First-principles data

Crystal; Space group; Method; Effective mass of electrons [m0]
Ca5Ta4O15; P-3m1; DFT-r2SCAN; 1.30